DFT results

Q: What does DFT-r2SCAN give for interstitial hydrogen in low-density amorphous InGaZnO4 (4.75 g/cm³) (EF = E_CBM, μ = ½E(H2)) (remark: a learned potential made the glass; not checked against measurements; some of its traps are shallow in r2SCAN, and may ionise in a larger cell)?
A: The standard deviation over sites of the formation energy (charge -1) is 0.33 eV.

Task: estimate the DFT-HSE06 result for nitrogen substituting for oxygen in amorphous indium gallium zinc oxide (In:Ga:Zn = 2:1:3) (EF = E_CBM, μ referenced to ½N2 and ½O2) (remark: a learned potential made the glass; not checked against measurements, and a related check on crystals missed).
Answer: standard deviation over sites of the formation energy (charge +1) 0.48 eV and standard deviation over sites of the formation energy (charge -1) 0.32 eV